Formula, Case, Method, Remark, "E_seg,min (from a bulk Mo substitutional site, negative if bound) [eV]"
Si at a Σ = 19 (116)[1-10] symmetric tilt GB in body-centred cubic Mo, one impurity atom per 0.61 nm², DFT (PBEsol), the same calculation in r2SCAN missed its lab check, -1.51